{"compound": "Ca2PtAu", "space_group": "No. 11", "system": "(110) slab, 10.2 Å slab", "method": "optB88-vdW", "remark": "doubtful: it includes the strain energy of another functional's geometry", "surface formation energy [J m⁻²]": 1.2}
{"compound": "Sn2SeS", "space_group": "Pm", "method": "mBEEF", "photon energy at which the absorption coefficient reaches 10 μm⁻¹ [eV]": 1.290, "reflectivity R(λ = 589 nm) [%]": 54.14, "index of refraction n for 589 nm light": 4.817, "optical extinction coefficient at a wavelength of 589 nm": 2.860, "index of refraction n for 193 nm light": 1.024, "optical extinction coefficient at a wavelength of 193 nm": 1.923}